clean Ru(0001) surface, reaction [C5H6O2]H* + Hf(OtBu)4 → [C5H6O2]Hf(OtBu)3* + tBuOH (Hf(OtBu)4 = tetrakis(tert-butoxo)hafnium) at a full inhibitor layer of acetylacetone (enol) (bound by Hacac → C5H7O2* + ½ H2; 2.5 per nm²), lateral cell area 1.57 nm², under 10 Pa of gas / transition-state theory on r2SCAN+rVV10 (remark: not checked against measurements; with estimated vibrations) / log₁₀ of the Arrhenius prefactor for desorption of the gaseous reaction product, in s⁻¹, at 250 °C: 18.1
bare (100) face of TiN, reaction [C4H9S]* + ZrCl4 → Cl* + [C4H9S]ZrCl3 at a full inhibitor layer of butanethiol (bound by BuSH → C4H9S* + ½ H2; 5.6 per nm²), lateral cell area 1.78 nm², under 10 Pa of gas / transition-state theory on r2SCAN+rVV10 (remark: not checked against measurements; in the adsorbed product the ligand only bridges to the surface; other bonds change too; the reference layer relaxed to a lower form; with estimated vibrations) / log₁₀ of the Arrhenius prefactor for desorption of the gaseous reaction product, in s⁻¹, at 250 °C: 20.8 / common logarithm of k_des in s⁻¹ for the volatile product at 250 °C: 9.7